First-principles data

Crystal & System & Functional & Remark & Stable charge state at the VBM of amorphous InGa$_{3}$Zn$_{2}$O$_{8}$ [e] & Thermodynamically stable charge state for E$_{F}$ at the a-InGa$_{3}$Zn$_{2}$O$_{8}$ CBM [e] \\
\hline
a-HfO$_{2}$/a-InGa$_{3}$Zn$_{2}$O$_{8}$ interface with a nearby oxygen vacancy & 2.5 Å from interface 1 in a-InGa$_{3}$Zn$_{2}$O$_{8}$, coordinated by 2 Ga and 1 In & hybrid DFT (HSE06) & one site in one model; shallow levels aren't counted; includes a wider rearrangement of the stack; a lower structure may be missing & 2 & 0.00 \\
O_i near the a-Al$_{2}$O$_{3}$/a-InGa$_{3}$Zn$_{2}$O$_{8}$ interface & 1.6 Å from interface 2 in a-InGa$_{3}$Zn$_{2}$O$_{8}$, bonded to 1 O for q = +2 and to 2 Ga + 1 Zn for q = -2 & HISS & one site in one model; shallow levels aren't counted; includes a wider rearrangement of the stack & 2 & -2 \\